DFT results

r2SCAN predicts that a (110)-oriented Ga₂Fe₃ surface in I4/mmm has a surface energy σ of 1.30 J m-2.
r2SCAN gives a (101̄0)-oriented SnHf₂ surface in P6₃/mmc a surface energy σ of 1.68 J m-2.
r2SCAN predicts that the (210) surface of CaIrGe3 in Pm-3n has a surface energy σ of 1.01 J m-2.
r2SCAN predicts that a (211)-oriented Zn₅Zr surface in F4̄3m has a surface energy σ of 0.86 J m-2.
r2SCAN predicts that a (110)-oriented B20 AlPt surface in P2₁3 has a surface energy σ of 1.90 J m-2.
r2SCAN gives a (100)-oriented orthorhombic Mo₃Cr₂O₁₂ surface a surface energy σ of 0.48 J m-2.
r2SCAN gives the (211) surface of SmPt3Ge in P4/nmm a surface energy σ of 1.37 J m-2.
PBEsol predicts that a (102)-oriented AlCuLu₂ surface in P4/mmm has a surface energy σ of 1.30 J m-2.
r2SCAN predicts that a (100)-oriented Ni₃Hf surface in I4/mmm (nonmagnetic calculation) has a surface energy σ of 2.55 J m-2.
r2SCAN gives a (201̄)-oriented Sn₆Cu₃Ir₈Zr₇Sc₃Li₄Sb₄ surface in Cm (remark: may be polar) a surface energy σ of 1.67 J m-2.
r2SCAN+rVV10 predicts that a (100)-oriented SnTe₅ surface in P2/m has a surface energy σ of 0.34 J m-2.
r2SCAN gives a (213̄1)-oriented RuZrB surface in P6̄2m a surface energy σ of 2.93 J m-2.
r2SCAN predicts that a (100)-oriented Cs₃Ge₁₃Si₄ surface in Fd3̄m has a surface energy σ of 0.37 J m-2.
r2SCAN predicts that a (101̄1)-oriented NbBiLi₂O₆ surface in R3 (remark: perhaps lowered by a distortion) has a surface energy σ of 0.98 J m-2.
r2SCAN+rVV10 gives a (001)-oriented GeNb₂Te₄ surface in P2/m a surface energy σ of 0.17 J m-2.
r2SCAN predicts that a (320)-oriented HfMnN₂ surface in Pna2₁ (remark: may be polar) has a surface energy σ of 1.76 J m-2.